DFT results

1. MgAu₂ZnAl (space group P3m1): DFT-PBEsol bulk modulus B0 101 GPa
2. VF5 (space group Cc), at 0.5 GPa: r2SCAN+D3(BJ) (remark: doubtful: two programs disagree under rVV10) lattice parameter a 7.343 angstrom, length of lattice vector b 5.958 angstrom, unit-cell parameter c 7.650 angstrom, minimum first-shell coordination distance d_min of F 1.697 angstrom, volume change -3.588 %
3. TaPt₂ (space group Cmcm), +1.5% [100] uniaxial strain: OFR2 electronic DOS in a window of about ±0.2 eV centered on the Fermi energy 0.391 states/eV per atom, E_strained − E_unstrained 3.861 meV per atom, uniaxial stress σ (positive in tension) 5.130 GPa
4. WAlO₄ (space group Cmmm): vdW-DF3-opt2 electronic DOS in a window of about ±0.2 eV centered on the Fermi energy 0.214 states/eV per atom
5. La2S2Se (space group Immm): DFT-PBEsol calculated band-gap energy 2.00 eV
6. Li₃BrICl (space group Cc): DFT (r2SCAN) mean bond length at the I site for 4-fold coordination 2.756 angstrom, mean bond length at the Cl site for 4-fold coordination 2.399 angstrom
7. Hf₃Zr (space group Pm3̄m): DFT (LDA) formation energy 0.06 eV atom⁻¹
8. La₃LuNa₄O₄ (space group I4mm): optPBE-vdW electronic DOS in a window of about ±0.4 eV centered on the Fermi energy 0.440 states/eV per atom
9. Sc4O4I3Br (space group Cm): DFT (LDA) calculated band-gap energy 1.81 eV
10. Pt2Si (space group I4/mmm), +2% uniaxial strain along [001], other dimensions held: MACE-MPA-0 (machine-learned potential) (remark: without LO-TO splitting) highest phonon wavenumber at q = 0 (without LO–TO splitting) 295 cm-1
11. Ag₂Cu (space group I4/mcm): AM05 calculated band-gap energy 0.00 eV
12. Hf₂GaAl (space group Fm3̄m): hybrid DFT (HSE06) electronic DOS in a window of about ±0.2 eV centered on the Fermi energy 0.932 states/eV per atom, ⟨vF⟩ 4.514 10⁵ m/s